Compound; Space group; Theory; Calculated band gap [eV]
Ag2SrSnTe4; I222; HSE06 hybrid DFT; 0.07